First-principles data

Compound  Space group  System  Method  Result
Al3 Cu1 Ga1 In1 O8  R3m  -1.5% biaxial (0001) strain at constant perpendicular cell length  DFT (PBEsol)  strain energy 6.016 meV atom⁻¹; mean in-plane stress σ∥ (positive = tensile) -6.545 GPa
Zn7Se5Te2  R3m  -  Stillinger-Weber (force field)  GH 32.15 GPa; Hill Young's modulus EH 84.61 GPa; C11 141.7 GPa; C12 64.08 GPa; C13 46.07 GPa; C33 105.6 GPa
Ba1 Cd2  Fd-3m  -  DFT (PBEsol)  room-temperature resistivity 93.1 μΩ cm
Cu2 Sc3 Zn3  P-62m  fixed Sc3Pd2Zn3 cell  HSE06 hybrid DFT  calculated band gap 0.00 eV
Al3B2P3As2  R3m  -0.75% biaxial strain in the (0001) plane  OFR2  average volume per atom 17.5 Å3/atom
O2 Te1 Zn3  Cmc2_1  -  DFT (PBEsol)  polycrystalline longitudinal elastic wave velocity vl 4.728 km s⁻¹; transverse acoustic velocity vT in polycrystalline form 2.201 km s⁻¹; Debye temperature from elastic constants 295.0 K
Al5 Ga1 N5 Sb1  R3  -  SG4  average electron effective mass 0.19 mₑ
Ga1 Ge1 Zn2  R3m  -  TM  average DOS within approximately ±0.2 eV of the Fermi level 0.374 states/eV per atom; average Fermi velocity 11.10 10⁵ m/s